| Compound | Space group | Case | Theory | Remark | Result |
|---|---|---|---|---|---|
| AlGaNP | P3m1 | - | PBEsol+D3(BJ) | doubtful: it includes the strain energy of another functional's geometry | formation energy per atom -0.40 eV per atom |
| post-perovskite GeMgO$_{3}$ | Cmcm | Ru substitutional on Ge, 1 out of 6 | DFT (PBEsol) | - | total spin magnetic moment of the cell 2 Bohr magnetons |
| AgLa$_{3}$Pd$_{2}$(11$\bar{2}$0) slab | R$\bar{3}$c | film 3.8 angstroms in thickness | HSE06 hybrid DFT | - | computed E$_{gap}$ 0.00 eV |
| Ga$_{6}$Ni$_{4}$Y | P$\bar{6}$m2 | neutral Ga vacancy (12-fold site), 33-atom supercell, referenced to the pure elements | BEEF-vdW | doubtful: it includes the strain energy of another functional's geometry | defect formation enthalpy ΔH$_{f}$ 1.57 eV |
| ScNi2Al | Fm-3m | (110) surface, 4.2 Å film | r2SCAN meta-GGA | doubtful | density of states within about 0.2 eV of the Fermi energy 0.615 states/eV per atom |
| Co$_{3}$Hf$_{2}$Si$_{4}$ | P2$_{1}$/c | neutral antisite Co on the Hf sublattice, supercell of 36 atoms | r2SCAN meta-GGA | - | density of states within about 0.4 eV of the Fermi energy 0.434 states/eV per atom; spin polarisation of the electronic states near the Fermi level 0.41 %; total spin magnetic moment of the cell 1.97 Bohr magnetons; maximum atom-resolved spin moment 1.683 Bohr magnetons |
| Ge$_{2}$N$_{8}$Si$_{3}$Sn | R3m | - | HSE06 hybrid DFT | - | computed widest DOS gap near the Fermi level E$_{F}$ 3.820 eV; computed highest occupied to lowest unoccupied eigenvalue gap 3.820 eV |
| As$_{4}$GaIn$_{4}$Sb | Cm | - | DFT (PBEsol) | - | Hill shear modulus 27.08 GPa; Young's modulus (Voigt–Reuss–Hill average) 69.64 GPa; Poisson's ratio (Voigt–Reuss–Hill average) 0.286; Vickers hardness (empirical model) 4.089 GPa; aggregate compressional wave velocity V$_{P}$ 4.015 km/s; polycrystalline transverse sound velocity 2.198 km/s |